First-principles data

With r2SCAN meta-GGA, we obtain for Tl2FeSe2 [C2/m] a volume of 29.1 A^3/atom. Calculations on Ti2CF2 MXene with r2SCAN+rVV10 yield a volume of 11.1 A^3/atom.